DFT results

[harmonic transition-state theory on r2SCAN+rVV10//rev-vdW-DF2] elementary step CCO* + * → CO* + C* on Ir(100) (remark: the same calculation in rev-vdW-DF2 missed its lab check on barriers): log10 of the forward rate constant in s⁻¹ at 200 °C = 6.7, log10 of the forward rate constant in s⁻¹ at 300 °C = 7.8, log10 of the forward rate constant in s⁻¹ at 400 °C = 8.5, log10 of the reverse reaction rate per site in s⁻¹ at unit coverages and 300 °C = -2.4
[harmonic transition-state theory on rev-vdW-DF2] surface reaction SiF₃CH₃* → CH₃* + SiF₃* on C54 TiSi₂(131) (Si/Ti termination, a < b < c setting) (remark: this method missed its lab check on barriers; DFT didn't follow the whole path): log10 of the forward rate constant in s⁻¹ at 200 °C = 1.0, log10 of the forward rate constant in s⁻¹ at 300 °C = 2.8, log10 of the forward rate constant in s⁻¹ at 400 °C = 4.1, log10 of the reverse reaction rate per site in s⁻¹ at unit coverages and 300 °C = 0.7, log10 of the probability of reaction per surface impingement from the gas at 300 °C = -6.7
[harmonic transition-state theory on rev-vdW-DF2] fragmentation of surface-bound Co(CH₂CHCH₂)(CO)₃ into Co(CO)₃ and CH₂CHCH₂ adsorbates on Si-terminated CoSi₂(111) after preadsorption of 6.1 × 10¹⁴ I atoms/cm², lateral cell area: 1.49 nm² (remark: this method missed its lab check on clean surfaces' barriers; the barrier may be far too high, as the path may not begin at the reactant's lowest pose; the layer rearranges into a higher form than its reference, and a lower one may exist; the search may have missed a lower arrangement of the layer; a lower path may have been missed; may be too fast, as any rise to the separated fragments isn't counted): log10 of the forward rate constant in s⁻¹ at 200 °C = -6.2, log10 of the forward rate constant in s⁻¹ at 300 °C = -3.1, log10 of the forward rate constant in s⁻¹ at 400 °C = -0.9, log10 of the reactive sticking probability at 300 °C, assuming no blocking by the layer = -16.8
[harmonic transition-state theory on r2SCAN+rVV10//rev-vdW-DF2] I loss from TiI₄* to give TiI₃* and I* on the Al-terminated (110) facet of Al₃Ti already carrying 17.1 Al adatoms per nm², lateral cell area: 1.4 nm² (remark: the same calculation in rev-vdW-DF2 missed its lab check on clean surfaces' barriers; an adsorbed state may be short-lived; it may split as it lands; the saddle has no imaginary mode on a rigid slab; may be too fast, as any rise to the separated fragments isn't counted): log10 of the forward rate constant in s⁻¹ at 200 °C = 11.7, log10 of the forward rate constant in s⁻¹ at 300 °C = 11.8, log10 of the forward rate constant in s⁻¹ at 400 °C = 11.8
[harmonic transition-state theory on rev-vdW-DF2] MoO₂Cl₂* → MoO₂Cl* + Cl* on the Si-terminated tetragonal MoSi₂(112) surface with 4.0 N(CH₃)₂/nm² preadsorbed, lateral cell area: 1.24 nm² (remark: this method missed its lab check on clean surfaces' barriers; the surface itself rearranges; it may split as it lands; the saddle has no imaginary mode on a rigid slab; may be too fast, as any rise to the separated fragments isn't counted): log10 of the forward rate constant in s⁻¹ at 200 °C = 10.7, log10 of the forward rate constant in s⁻¹ at 300 °C = 11.0, log10 of the forward rate constant in s⁻¹ at 400 °C = 11.3
[harmonic transition-state theory on r2SCAN+rVV10//rev-vdW-DF2] bond scission of adsorbed CH₂CCH(CH₂)O that gives CH₂CH(O)CCH* and H* on rhodium (100) (remark: the same calculation in rev-vdW-DF2 missed its lab check on barriers): log10 of the forward rate constant in s⁻¹ at 200 °C = 11.2, log10 of the forward rate constant in s⁻¹ at 300 °C = 11.5, log10 of the forward rate constant in s⁻¹ at 400 °C = 11.8, log10 of the reverse reaction rate per site in s⁻¹ at unit coverages and 300 °C = 6.6
[harmonic transition-state theory on optB88-vdW//rev-vdW-DF2] decomposition of Co(CO)₃(NO)* to Co(CO)₂(NO)* + CO* on the (100) face of CoSi terminated by both cobalt and silicon and carrying 20.5 Co adatoms per square nanometer, lateral cell area: 1.17 nm² (remark: the same calculation in rev-vdW-DF2 missed its lab check on clean surfaces' barriers; an adsorbed state may be short-lived; it may split as it lands; may be too fast, as any rise to the separated fragments isn't counted): log10 of the forward rate constant in s⁻¹ at 200 °C = 12.4, log10 of the forward rate constant in s⁻¹ at 300 °C = 12.5, log10 of the forward rate constant in s⁻¹ at 400 °C = 12.6
[harmonic transition-state theory on RPBE//rev-vdW-DF2] the reaction Zn(C2H5)2* → Zn(C2H5)* + C2H5* on Pt(111) (remark: it probably has a faster way to split; the saddle is mainly another motion than the bond's breaking): log10 of the forward rate constant in s⁻¹ at 200 °C = 12.0, log10 of the forward rate constant in s⁻¹ at 300 °C = 12.1, log10 of the forward rate constant in s⁻¹ at 400 °C = 12.2, log10 of the reverse reaction rate per site in s⁻¹ at unit coverages and 300 °C = 0.4, log10 of the probability of reaction per surface impingement from the gas at 300 °C = -1.7
[harmonic transition-state theory on rev-vdW-DF2] reaction TiBr4* → TiBr3* + Br* on Al-terminated γ-TiAl(110) precovered with 3.7 CH3CH(CH2)CH3 per nm², lateral cell area: 1.37 nm² (remark: this method missed its lab check on clean surfaces' barriers; the surface itself rearranges; the program warned about an electronic state; an adsorbed state may be short-lived; the layer rearranges into a higher form than its reference, and a lower one may exist; may include a further rebuilding of the surface; getting through the layer probably has a higher barrier; no saddle, as the path falls straight to the products; may be too fast, as any rise to the separated fragments isn't counted): log10 of the forward rate constant in s⁻¹ at 200 °C = 11.0, log10 of the forward rate constant in s⁻¹ at 300 °C = 11.1, log10 of the forward rate constant in s⁻¹ at 400 °C = 11.1
[harmonic transition-state theory on r2SCAN+rVV10//rev-vdW-DF2] reaction chd* → cyclo[CH2CHCHCHCHCH]* + H* on Ru(0001) precovered with 11.8 H per nm², 1.02 nm² cell, chd: 1,3-cyclohexadiene (remark: the same calculation in rev-vdW-DF2 missed its lab check on clean surfaces' barriers; may be too fast, as any rise to the separated fragments isn't counted): log10 of the forward rate constant in s⁻¹ at 200 °C = 11.7, log10 of the forward rate constant in s⁻¹ at 300 °C = 11.9, log10 of the forward rate constant in s⁻¹ at 400 °C = 12.1
[harmonic transition-state theory on r2SCAN+rVV10//rev-vdW-DF2] cyclo[CCCH₂CHCHCHCHCH]* → cyclo[CCCH₂CCHCHCHCH]* + H* on Al/Cu-terminated θ-CuAl₂(101) (remark: the same calculation in rev-vdW-DF2 missed its lab check on barriers): log10 of the forward rate constant in s⁻¹ at 200 °C = -3.5, log10 of the forward rate constant in s⁻¹ at 300 °C = -0.5, log10 of the forward rate constant in s⁻¹ at 400 °C = 1.6, log10 of the reverse reaction rate per site in s⁻¹ at unit coverages and 300 °C = 4.6
[harmonic transition-state theory on r2SCAN+rVV10//rev-vdW-DF2] reaction CHCHCH* → C₂H₂* + CH* on Al/Cu-terminated η2-CuAl(001) (axes b < c < a) (remark: the same calculation in rev-vdW-DF2 missed its lab check on barriers; the surface itself rearranges): log10 of the forward rate constant in s⁻¹ at 200 °C = -9.2, log10 of the forward rate constant in s⁻¹ at 300 °C = -5.4, log10 of the forward rate constant in s⁻¹ at 400 °C = -2.6, log10 of the reverse reaction rate per site in s⁻¹ at unit coverages and 300 °C = -0.6
[harmonic transition-state theory on optB88-vdW//rev-vdW-DF2] SiH₂Cl₂* ⟶ SiH₂Cl* + Cl* on a 17.7 nm⁻² Pt-precovered, Si-terminated PtSi(011) surface (b < a < c), lateral cell area: 1.58 nm² (remark: the same calculation in rev-vdW-DF2 missed its lab check on clean surfaces' barriers; an adsorbed state may be short-lived; it may split as it lands; the path may rise further; only an estimate, as no saddle converged; further bonds break past the saddle): log10 of the forward rate constant in s⁻¹ at 200 °C = 11.4, log10 of the forward rate constant in s⁻¹ at 300 °C = 11.6, log10 of the forward rate constant in s⁻¹ at 400 °C = 11.7
[harmonic transition-state theory on rev-vdW-DF2] Al(N(CH₃)₂)2* + RuCl₄* → Al(N(CH₃)₂)2Cl* + RuCl₃* on the Al/Ru-terminated RuAl(110) surface (remark: this method missed its lab check on barriers): log10 of the forward reaction rate per site in s⁻¹ at unit coverages and 200 °C = 9.0, log10 of the forward reaction rate per site in s⁻¹ at unit coverages and 300 °C = 9.8, log10 of the forward reaction rate per site in s⁻¹ at unit coverages and 400 °C = 10.3, log10 of the reverse reaction rate per site in s⁻¹ at unit coverages and 300 °C = 8.9
[harmonic transition-state theory on RPBE//rev-vdW-DF2] fragmentation of adsorbed Si₃H₈ into adsorbed SiH₃SiH₂SiH₂ and one hydrogen adatom on the Si-terminated (112) face of tetragonal WSi₂ with silicon predeposited at an areal density of 9.6 atoms/nm², lateral cell area: 1.24 nm² (remark: the reactant is unbound in this method, so this means little): log10 of the forward rate constant in s⁻¹ at 200 °C = 7.4, log10 of the forward rate constant in s⁻¹ at 300 °C = 8.2, log10 of the forward rate constant in s⁻¹ at 400 °C = 8.7
[harmonic transition-state theory on r2SCAN+rVV10//rev-vdW-DF2] the reaction Al(CH3)3* → Al(CH3)2* + CH3* on Mo(110) precovered with 2.9 (CH3)3CN per nm², 1.75 nm² cell (remark: the same calculation in rev-vdW-DF2 missed its lab check on clean surfaces' barriers; an adsorbed state may be short-lived; may be too fast, as any rise to the separated fragments isn't counted): log10 of the forward rate constant in s⁻¹ at 200 °C = 10.7, log10 of the forward rate constant in s⁻¹ at 300 °C = 11.0, log10 of the forward rate constant in s⁻¹ at 400 °C = 11.3
[harmonic transition-state theory on rev-vdW-DF2] SiH₃N(CH₃)₂(ads) → SiH₂N(CH₃)₂(ads) + H(ads) over EtCp-precovered (1.9 per nm²) Ni/Si-terminated NiSi(111), lateral cell area: 1.54 nm² (remark: this method missed its lab check on clean surfaces' barriers; the saddle has no imaginary mode on a rigid slab; the saddle is mainly another motion than the bond's breaking; may be too fast, as any rise to the separated fragments isn't counted): log10 of the forward rate constant in s⁻¹ at 200 °C = 11.4, log10 of the forward rate constant in s⁻¹ at 300 °C = 11.6, log10 of the forward rate constant in s⁻¹ at 400 °C = 11.7
[harmonic transition-state theory on RPBE//rev-vdW-DF2] reaction Rh(cyclo[CCHCHCHCH])(C2H4)2* → Rh(C2H4)2* + cyclo[CCHCHCHCH]* on Si-terminated MnP-type RhSi(011) (axes b < a < c) (remark: an adsorbate's ring lies on the surface, and has nearly left its metal; the saddle has no imaginary mode on a rigid slab; the barrier may be too low, as DFT didn't follow the whole path): log10 of the forward rate constant in s⁻¹ at 200 °C = 2.9, log10 of the forward rate constant in s⁻¹ at 300 °C = 4.5, log10 of the forward rate constant in s⁻¹ at 400 °C = 5.7
[harmonic transition-state theory on optB88-vdW//rev-vdW-DF2] reaction Ni(CH3N(CH3)CH2C(CH3)O)(dmap)* → Ni(dmap)* + CH3N(CH3)CH2C(CH3)O* on Ni(111), dmap: 1-dimethylamino-2-propoxide (remark: the same calculation in rev-vdW-DF2 missed its lab check on barriers; no saddle was found on the path): log10 of the forward rate constant in s⁻¹ at 200 °C = 7.9, log10 of the forward rate constant in s⁻¹ at 300 °C = 9.0, log10 of the forward rate constant in s⁻¹ at 400 °C = 9.9
[harmonic transition-state theory on r2SCAN+rVV10//rev-vdW-DF2] the reaction Rh(CH2CHCH2)(CO)2* + H* → Rh(CO)2* + CH3CHCH2* on Al/Rh-terminated RhAl(110) precovered with 7.9 H per nm², 1.01 nm² cell (remark: the same calculation in rev-vdW-DF2 missed its lab check on clean surfaces' barriers; the barrier may be too low, as DFT didn't follow the whole path; DFT didn't follow the whole path; may be too fast, as any rise to the separated fragments isn't counted): log10 of the forward reaction rate per site in s⁻¹ at unit coverages and 200 °C = 3.7, log10 of the forward reaction rate per site in s⁻¹ at unit coverages and 300 °C = 5.3, log10 of the forward reaction rate per site in s⁻¹ at unit coverages and 400 °C = 6.5
[harmonic transition-state theory on r2SCAN+rVV10//rev-vdW-DF2] reaction AlH2(Me-amd)* → AlH2* + Me-amd* on Al-terminated Ni2Al3(10-11), Me-amd: N,N'-dimethylacetamidinate (remark: the same calculation in rev-vdW-DF2 missed its lab check on barriers; the barrier may be far too high, as the path may not begin at the reactant's lowest pose; no saddle, as the path falls straight to the products): log10 of the forward rate constant in s⁻¹ at 200 °C = 7.1, log10 of the forward rate constant in s⁻¹ at 300 °C = 8.3, log10 of the forward rate constant in s⁻¹ at 400 °C = 9.2, log10 of the reverse reaction rate per site in s⁻¹ at unit coverages and 300 °C = 7.7, log10 of the probability of reaction per surface impingement from the gas at 300 °C = 0.0
[harmonic transition-state theory on optB88-vdW//rev-vdW-DF2] bond scission of adsorbed Ni(CH₂CHCH₂)₂ that gives Ni(CH₂CHCH₂)* and CH₂CHCH₂* on the Al-terminated (100) surface of NiAl (remark: the same calculation in rev-vdW-DF2 missed its lab check on barriers): log10 of the forward rate constant in s⁻¹ at 200 °C = 13.0, log10 of the forward rate constant in s⁻¹ at 300 °C = 13.1, log10 of the forward rate constant in s⁻¹ at 400 °C = 13.1, log10 of the reverse reaction rate per site in s⁻¹ at unit coverages and 300 °C = 2.7, log10 of the probability of reaction per surface impingement from the gas at 300 °C = 0.0
[harmonic transition-state theory on r2SCAN+rVV10//rev-vdW-DF2] the reaction HCO* → CO* + H* on Si-terminated HfSi(210) (axes b < c < a) (remark: the same calculation in rev-vdW-DF2 missed its lab check on barriers): log10 of the forward rate constant in s⁻¹ at 200 °C = 7.3, log10 of the forward rate constant in s⁻¹ at 300 °C = 8.4, log10 of the forward rate constant in s⁻¹ at 400 °C = 9.2, log10 of the reverse reaction rate per site in s⁻¹ at unit coverages and 300 °C = 9.4
[harmonic transition-state theory on RPBE//rev-vdW-DF2] dissociation step Ta(CH₃)₃Cl₂(a) → Ta(CH₃)₂Cl₂(a) + CH₃(a) on the Al-terminated Al₃Ta(110) slab with extra Al preadsorbed at an areal density of 17.2 nm⁻², lateral cell area: 1.4 nm² (remark: may be too fast, as any rise to the separated fragments isn't counted; DFT didn't follow the whole path; the reactant is unbound in this method, so this means little): log10 of the forward rate constant in s⁻¹ at 200 °C = 0.0, log10 of the forward rate constant in s⁻¹ at 300 °C = 2.1, log10 of the forward rate constant in s⁻¹ at 400 °C = 3.6